Simulation summary

At the GGA-PBEsol level, GaAl3P4 [Cm] (on the lattice of GaAl3As4) shows a calculated bandgap energy of 1.62 eV.
At the PBE+D3(BJ) level, cobaltous iodide [P4/mmm] (remark: not the ground state) shows a net spin moment of 0.74 μ_B/atom.
At the r2SCAN meta-GGA level, WVGeSi3 [Cm] shows a calculated density of 8.053 g/cm3, a mean distance to the closest neighbouring atom of 2.581 angstrom, an a-axis lattice constant of 8.481 angstrom, a lattice parameter b of 3.212 angstrom, a cell length c of 6.393 angstrom and a ∠(a, c) of the conventional cell of 112.0 deg.
At the PET-OMAD-S (machine-learned potential) level, Al2GaP2As [P3m1] (+3% biaxial strain in the (10-10) plane) shows a mean atomic volume of 22.0 Å3/atom.
At the PET-OMat-S (machine-learned potential) level, GaBP2 [P3m1] (-0.8% biaxial strain in the (0001) plane) (remark: without LO-TO splitting) shows a highest-frequency Γ mode without LO–TO splitting of 683 cm^-1.
At the revPBE level, an atomically thin sheet of YCI (+2.4% biaxial strain in its plane) shows a DOS within ~0.2 eV of EF of 0.300 states/eV per atom.
At the MACE-MPA-0 (machine-learned potential) level, lithium borocarbide [P63/mmc] shows a ΔHf of -0.42 eV atom⁻¹.
According to GGA-PBE, Cd2HfSnO6 [I4/m] (remark: doubtful) has a hole conductivity effective mass (directional harmonic mean) of 2.824 m₀.